Hf2VTiN4 (Pmm2) | PBEsol | ΔEf -1.67 eV atom⁻¹
In2B2PSb3 (R3m) | LDA | ΔEf 0.27 eV atom⁻¹
Sc2PSe (P4/mmm) | TPSS | ΔEf -1.70 eV atom⁻¹
Rb2KTcO4 (I-4) | MACE-MPA-0 (machine-learned potential) | ΔEf -1.66 eV atom⁻¹
NiIn2S4 (C2/m) | LDA (remark: doubtful: it includes the strain energy of another functional's geometry) | ΔEf -0.50 eV atom⁻¹
CdTiSO6 (P312) | r²SCAN | ΔEf -1.77 eV atom⁻¹
TiNi5Sb (P4/mmm) | LDA | ΔEf -0.31 eV atom⁻¹
LaTaO4 (I41/amd) | r²SCAN | ΔEf -3.46 eV atom⁻¹
TiMoS4 (R3m) | MS0 (remark: doubtful: it includes the strain energy of another functional's geometry) | ΔEf -1.02 eV atom⁻¹
Cs2SnCl3I (I4mm) | r²SCAN | ΔEf -1.72 eV atom⁻¹
YNi4Ge (Cmmm) | PET-OMat-S (machine-learned potential) | ΔEf -0.50 eV atom⁻¹
MgBi2Te4 (R-3m) | rVV10 | ΔEf -0.39 eV atom⁻¹
Cu2HgTiSSe3 (Cm) | r²SCAN | ΔEf -0.62 eV atom⁻¹
AlBNAs (Pmm2) | HSE06 | ΔEf -0.21 eV atom⁻¹
ordered InAs0.5P0.5 (Cm) | HSE06 | ΔEf -0.34 eV atom⁻¹
ordered HgSe0.6Te0.4 (C2/m) | PBEsol | ΔEf -0.10 eV atom⁻¹
Cs2AsNO6 (Pmm2) | r²SCAN | ΔEf -1.23 eV atom⁻¹
SrCa3Ag6Al2 (R3m) | r²SCAN+SOC | ΔEf -0.29 eV atom⁻¹
CrSi2 (I4/mmm) | PBEsol | ΔEf -0.48 eV atom⁻¹; vs experiment: CrSi2 (P6222): formation enthalpy -80 kJ/mol (298 K)
Rb2K2BeP2 (R3m) | r²SCAN | ΔEf -0.50 eV atom⁻¹
Tl2PbICl3 (Cm) | SevenNet-0 (machine-learned potential) | ΔEf -1.07 eV atom⁻¹
Pb2Zn3Se3Te2 (R3m) | MACE-MPA-0+D3(BJ) (machine-learned potential) | ΔEf -0.38 eV atom⁻¹
Al4InNAs4 (Imm2) | MACE-MPA-0 (machine-learned potential) | ΔEf -0.44 eV atom⁻¹
Rb5LiO6 (Imm2) | HSE06 | ΔEf -1.05 eV atom⁻¹